compound & case & method & remark & result \\
\hline
Mo at the Σ3 (112)[1-10] symmetric tilt grain boundary in fcc Cu & substituting for Cu 2.5 Å from the boundary plane, one solute atom per 0.63 nm² & r2SCAN & this method missed its lab check & segregation energy from a substitutional site in bulk Cu (negative if bound) 0.01 eV \\
interfacial Ga in the Cu(111)/N-TiN(111) coincidence interface (N-terminated TiN) & one solute atom per 0.66 nm², matched at 4:3 surface cells, rotated by 30°, TiN strained by -2.4% and -2.4% & r2SCAN & not checked against measurements; an idealized interface, with no sites tried inside the TiN & segregation energy from a substitutional site in bulk Cu (negative if bound) (most stable site) 0.02 eV \\